Calculated properties

diamond (C), interstitial Ti atom, charge state q = 0 | r2SCAN | Ti–C interatomic distance (3 closest C neighbours): 1.82 Å | Ti–C stretching force constant for the 3 nearest C neighbors: 26.0 eV/Å² | distance between Ti and its 4th closest C neighbour: 1.84 Å | spring constant along the line from titanium to the 4th closest carbon atom: 39.3 eV/Å² | Ti–C distance (5th to 7th nearest C atoms): 1.91 Å | radial spring constant between titanium and the 5th to 7th closest carbon atoms: 17.7 eV/Å²